Calculated properties

[PBEsol] Pb3GeSi3C5 in P3m1, #156, neutral Si vacancy defect (Vac_Si) (site 3 of 3), 36-atom supercell (remark: doubtful: the moment doesn't fit the electron count, so bands are partly filled on this k-mesh): total magnetization of the cell = 0.500 μ_B, maximum site-projected spin moment = 0.026 μ_B
[r²SCAN+rVV10] hexagonal WO3 in P6/mmm, neutral W vacancy, 24-atom cell (remark: doubtful: the moment doesn't fit the electron count, so bands are partly filled on this k-mesh): total magnetization of the cell = 2.806 μ_B, maximum site-projected spin moment = 0.390 μ_B
[LDA] Ga2CS in R3m, #160, neutral Ga vacancy defect (Vac_Ga) (4-fold site), 28-atom supercell (remark: doubtful: the moment doesn't fit the electron count, so bands are partly filled on this k-mesh): total magnetization of the cell = 0.778 μ_B, maximum site-projected spin moment = 0.213 μ_B
[PBE] GaAlP2 in Cm, #8, substitutional Ni on the Al site (Ni_Al) (site 1 of 2), +0.8% (001) biaxial strain ({311} of the parent cubic lattice), 12.5% Ni-doped (remark: doubtful: the moment doesn't fit the electron count, so bands are partly filled on this k-mesh): total magnetization of the cell = 2.006 μ_B, maximum site-projected spin moment = 0.852 μ_B